| Crystal | Functional | Distance to the closest Nb atom at the energetically most favorable site [angstrom] | Adatom height at the lowest-energy site, relative to the outermost atom of the clean surface [angstrom] | Bader charge in the most favourable adsorption site [e] | Adatom spin moment magnitude (Hirshfeld) at the preferred adsorption site [μ_B] |
|---|---|---|---|---|---|
| a single Pd adatom on Nb(110) | r2SCAN+rVV10 | 2.57 | 1.94 | -0.78 | 0.00 |